crystal, symmetry, system, method, remark, Marcus capture barrier (electron capture at charge +1) [eV], Marcus capture barrier (hole capture at charge 0) [eV]
diamond cubic Si, Fd-3m, "Sc on Si's site, net spin 0 μB at charge +1 and 1 μB at charge 0, in a metastable form at charge 0", DD-r2SCAN, "it has rearranged away from the named sites; such barriers missed their lab check, and real ones can be far lower", 1.65, 0.30